DFT results

formula & space group & method & result \\
\hline
CuCd2AlS4 & Cm & HSE06 & mean atomic volume 23.0 Å^3/atom \\
orthorhombic Ti$_{2}$BC & Cmcm & r2SCAN & shear modulus μ 175 GPa; Young's modulus E 416 GPa \\
MgHg2Se3 & Imm2 & perturbation theory (r²SCAN) & ε$_{∞}$ used in AMSET 8.2 \\
hexagonal TlNb$_{6}$Te$_{3}$S$_{5}$ & P$\bar{6}$ & r²SCAN+rVV10 & spectral width of the hyperbolic region 0.28 eV; chroma √(a*² + b*²) 4; L* 72; CIELAB red–green component 2; CIELAB yellow-blue coordinate b* 3.6; smallest eigenvalue of the plasma frequency tensor 0.62 eV \\